Calculated properties

When Zn5SeS4 (I-4m2) is calculated with HSE06, the calculated energy gap is 2.96 eV. We ran HSE06 on VHfO4 (C2/m) and found that its calculated energy gap is 3.16 eV.